Compound, Symmetry, Case, Method, Result
Ag1 Au1 In1 Sb1, P3m1, -, PET-OMat-S (machine-learned potential), isotropic shear modulus μ (Hill approximation) 15.35 GPa; Hill Young's modulus EH 42.74 GPa; C11 81.23 GPa; C12 68.55 GPa; C13 44.99 GPa; C33 116.1 GPa
N1 Nb1 Ta1, P4/nmm, -, r2SCAN, C33 401.4 GPa; C44 90.91 GPa; intraband plasma frequency ωp (isotropic average) 5.452 eV; ab-plane unscreened plasma frequency 6.402 eV; intraband plasma frequency ωp (E ∥ c) 2.679 eV; ⟨ρλ⟩ (orientational average) 9.668 10⁻¹⁶ Ω m²
C1 N3 Zr4, Pm-3m, with the lattice vectors of Ti4CN3, PBEsol, resistivity ρ at 300 K 6.1 micro-ohm cm
α-CsHF2, -, -, HSE06@PBE, computed min. direct gap 8.754 eV